Computed values

formula; space group; case; functional; remark; result
Al_Zn at the 180° domain wall parallel to (112̄0) in hexagonal wurtzite ZnO; -; armchair-type IDB, defect with net charge +1e, defect coverage of one per 116 Å², planar wall displacement; HSE06 on r2SCAN+rVV10 geometries; not checked against measurements; domain-wall propagation barrier in the absence of the defect, at equal wall area 0.965 eV
amorphous Ta₂O₅ surface bearing 4.7 OH groups per nm²; -; "reaction O-H* + MoCl5 → O-MoCl4* + HCl at a full inhibitor layer of butylphosphonic acid (bound by BuPO3H2 + OH* → PC4H10O3* + H2O; 4.7 per nm²), less one molecule per cell,, 1.27 nm² supercell"; HSE06-D3(BJ)//r2SCAN+rVV10; "not checked against measurements; from a constrained structure, not a true saddle; one patch of a glass that a learned potential made; the reference layer relaxed to a lower form; the slab has a lower form"; "ΔE‡ relative to the separated reactants 1.18 eV; surface reaction barrier starting from the adsorbed state 2.49 eV; ΔE_TS, inhibited minus uninhibited surface, each at its best site 3.63 eV"
Sr-substituted polar orthorhombic HfO₂ with Sr on 3.12% of cation sites and 1.56% of the O sites vacant to compensate it; -; (111) layer biaxially strained by +3%, one Hf₃₁SrO₆₃ quasirandom cell, no configurational averaging; GGA-PBEsol; not checked against measurements; "orientationally averaged static dielectric constant, clamped cell 27.7; out-of-plane static dielectric constant at fixed strain 25.2; mean electronic dielectric constant 5.05; static relative permittivity ε_r along the long axis a at constant strain 22.8; static dielectric tensor component ε_22 at constant strain 29.5; static dielectric constant along the polar c axis at fixed strain 30.7"
LaGeI; P3̄m1, no. 164; after r2SCAN structural relaxation; LAK + Boltzmann transport with a constant mean free path; "not checked against measurements; without dispersion, so weakly bound layers or chains may lie too far apart"; "three-axis-averaged transverse orbital Δρ/ρ(0) at Bℓ = 100 T nm (ℓ the mean free path) 1.9 %; three-axis-averaged transverse orbital Δρ/ρ(0) at Bℓ = 1000 T nm (ℓ the mean free path) 79 %; orbital Δρ/ρ (B ∥ I, three-axis average, Bℓ = 100 T nm) 1.2 %; orbital Δρ/ρ (B ∥ I, three-axis average, Bℓ = 1000 T nm) 8.3 %"
Ni_6/hydroxylated α-Al₂O₃(0001) with 15.3 μ-OH per nm²; -; without surface reaction; r2SCAN+rVV10; "this method missed its lab check; the flat form isn't level"; energy of the heaped or upright form less the flat-lying form 0.03 eV
gas-phase reaction ZnCl(NHtBu) → ZnCl + NHtBu; -; -; r2SCAN-D4//PBE0-D3(BJ); not checked against measurements; BDE at 298 K 299.2 kJ mol⁻¹
gaseous ZrO; -; name: zirconium monoxide; PBE0-D3(BJ)//ωB97X-D3(BJ); not checked against measurements; vertical detachment energy of the anion 1.19 eV
H_i in a melt-quenched a-InGaZnO₄ model, dT/dt = -3 K/ps during the quench; -; charge state -1, H bonded to Ga (1.72 Å) and Zn (1.78 Å), closest O 2.40 Å away from H; r²SCAN; "a learned potential made the glass; this method's wavenumbers just missed their lab check"; "highest harmonic wavenumber of H 1595 cm^-1; QTAIM charge of H -0.49 e"